First-principles data

With r2SCAN+rVV10+SOC, we obtain for ZrRb2ClI5 (space group I4mm, No. 107) a hole effective mass (harmonic mean over directions) of 0.610 m₀.

Calculations on Xe (space group P63/mmc, No. 194) (at 4.5 GPa) with HSE06+D3 yield a cell volume per atom of 42.0 A^3/atom.

Calculations on PtNi2Zn (space group I-4m2) with HSE yield a theoretical energy band gap of 0.00 eV.

Calculations on Ga2PtRu (space group P4/mmm, No. 123) with vdW-DF3-opt1 yield a near-Fermi-level density of states (DOS, window half-width ≈ 0.2 eV) of 0.303 states/eV per atom and a mean magnitude of the group velocity on the Fermi surface of 5.440 10⁵ m/s.

Calculations on L12 CuAu3 (applied [110]–[001] shear of +2.4%) with HISS (remark: doubtful: the k-mesh, or the interpolation on it, may be too coarse) yield a near-Fermi-level density of states (DOS, window half-width ≈ 0.2 eV) of 0.257 states/eV per atom and a mean magnitude of the group velocity on the Fermi surface of 10.48 10⁵ m/s.

With GGA-PBEsol, we obtain for InGa3Al2N6 (space group Pmm2) a cell volume per atom of 11.7 A^3/atom.

With rev-vdW-DF2, we obtain for Al2SnO5 (space group Cmcm) (remark: doubtful: it includes the strain energy of another functional's geometry) an E_form of -2.66 eV per atom.

With HSE06+BSE, we obtain for BaZrAs2O8 (space group P-3) an E_b^exc of the direct-exciton ground state of 1.065 eV, an optical gap (lowest bright exciton) of 4.976 eV and an index of refraction n at a wavelength of 589 nm accounting for electron-hole attraction of 1.884.

Calculations on HfTaTi2N4 (space group I4/mmm) with HSE (remark: doubtful: it includes the strain energy of another functional's geometry) yield an E_form of -1.58 eV per atom.

Calculations on Cu3Pd2Ba (space group P6/mmm, No. 191) with GGA-PBEsol (remark: without LO-TO splitting) yield a maximum zone-center phonon frequency (no LO-TO splitting) of 231 cm⁻¹.

Calculations on BiNa3S4 (space group I-42m, No. 121) with PET-OMAD-S (machine-learned potential) yield an arithmetic mean of the Voigt and Reuss shear moduli of 5.59 GPa, an isotropic Young's modulus in the Voigt–Reuss–Hill (VRH) scheme of 15.51 GPa, an elastic stiffness constant C11 of 29.00 GPa, an elastic stiffness constant C12 of 21.12 GPa, an elastic stiffness constant C13 of 20.47 GPa and an elastic stiffness constant C33 of 25.47 GPa.

With PET-OMAD-S (machine-learned potential), we obtain for Cu2Ni (space group I4/mmm, No. 139) (ε_[110] = -1.6%, uniaxial) a lowest zone-centre optic mode frequency (negative when imaginary) of 149.9 cm⁻¹.

With HSE, we obtain for Au2Ba (space group P6/mmm, No. 191) an E_form of -0.72 eV per atom.

Calculations on Heusler Co2MnSi (space group Fm-3m, No. 225) (+0.5% (001) biaxial strain) with LAK yield a net spin moment of 1.25 μB/atom. In the lab, unstrained Co2MnSi (L2_1 Heusler, Fm-3m) shows a saturation moment per atom of 1.23 μB.

Calculations on Ga3InP3As (space group R3m, No. 160) with r²SCAN yield a lowest zone-centre optic mode frequency (negative when imaginary) of 51.82 cm⁻¹.

With MS1, we obtain for TiRb2BrCl5 (space group I4mm, No. 107) an E_form of -1.90 eV per atom.